Calculated properties

formula	case	method	remark	result
a rearranged form of amorphous Si3N4 with NH2 and NH, after adsorbing 5.2 HCl per nm²	1.16 nm² cell	r²SCAN+rVV10	a rebuilt layer, which a real surface needn't reach; one patch of a glass that a learned potential made	avg. Bader partial charge, added Cl on 1 Si -0.80 e; average Cl–Si distance for added Cl with 1 bonded Si neighbours 2.095 Å
initially bare amorphous Al2O3, after adsorbing 5.4 HF per nm²	1.11 nm² cell	r²SCAN+rVV10	a rebuilt layer, which a real surface needn't reach; one patch of a glass that a learned potential made; the slab may be too thin	avg. Bader partial charge, added H on 1 O 0.63 e; average H–O distance for added H with 1 bonded O neighbours 0.975 Å